Simulation summary

rhombohedral AgNO₃ in R3̄c, No. 167
functional: DFT-HSE06
theoretical max. energy gap near EF: 3.372 eV
theoretical HOMO-LUMO gap: 3.372 eV

Pb4Hf2Ti2SeO11 in P1, middle pair
functional: r2SCAN+rVV10
remark: doubtful: it includes the strain energy of another functional's geometry
defect pairing energy (negative when pairing is favourable): -1.082 eV

BiSF, O substituting for S in a sheet, 14.3% O
functional: DFT-HSE06
remark: doubtful
ionization potential (IP): 7.59 eV

cubic AgInBi(110) surface in F4̄3m, No. 216, t_film = 12.0 Å
functional: DFT-HSE06
remark: doubtful
density of states within about 0.2 eV of the Fermi energy: 0.465 states/eV per atom

orthorhombic ordered Na₀.₂₅Li₀.₇₅S in C222, No. 21
functional: MACE-MPA-0 (machine-learned potential)
V/N: 23.0 Å^3/atom

Cu2HgSnS4 in I-42m, Se substituting for Sn, 1 in 5
functional: PET-OMat-S (machine-learned potential)
substitutional energy: 2.37 eV

orthorhombic Mg₂MnSe₃(100) surface in Imm2, No. 44, t_film = 4.2 Å
functional: optPBE-vdW
remark: not the ground state
largest atomic spin magnetic moment: 4.265 Bohr magnetons

ZrSnO4 in I-4m2, (100) surface, 9.9 Å film
functional: r2SCAN+D3(BJ)-ATM
ionization potential (IP): 6.75 eV

hexagonal ZrAuIn in P6̄2m, No. 189
functional: DFT (LDA)
density of states within about 0.2 eV of the Fermi energy: 0.525 states/eV per atom

La6ZnBi2 in P-62m, (10-10) surface, 22.4 Å film
functional: r2SCAN+D3(BJ)
E_vac − EF: 2.81 eV

KSe in P-62m, Ca substituting for K (site 1 of 2), 1 in 18
functional: WC
remark: doubtful: it includes the strain energy of another functional's geometry
substitutional energy: -1.78 eV

orthorhombic Sr₂IrAuIn₄(010) surface in Amm2, No. 38, t_film = 11.2 Å
functional: DFT-PBEsol
density of states within about 0.2 eV of the Fermi energy: 0.657 states/eV per atom

triclinic TiTa₂Si₄Ge₂ in P1, No. 1
functional: PET-MAD-S 1.6 (machine-learned potential)
V/N: 14.7 Å^3/atom

Mg4Co in C2/c, (001) surface, 11.7 Å film
functional: HISS
remark: doubtful: it includes the strain energy of another functional's geometry
surface energy γ: 0.92 J/m^2

triclinic CaMgHg₂As₂ in P1, No. 1
functional: DFT-HSE06
theoretical bandgap: 0.28 eV

rhombohedral Ir₄BiSb₃Se₄ in R3, No. 146
functional: DFT-r2SCAN
electron effective mass: 0.27 m0